Na2CaMg3Al2S8 (P1) by r²SCANh → mean atomic volume 24 Å³/atom
NaCa3Mn4Sn4 (P4mm) by r2SCAN → mean atomic volume 25 Å³/atom
Sc3SbTe2 (Immm) by r²SCAN+rVV10 → mean atomic volume 25 Å³/atom
Cs5InPb8 (R-3m) by r²SCAN+rVV10 → mean atomic volume 43 Å³/atom